Simulation summary

Formula & Symmetry & System & Functional & Weight fraction released as N$_2$ in the first step [%] \\
\hline
N$_3$PZn$_2$ & #9 & species: N2, start: crystal & r²SCAN & 20.6 \\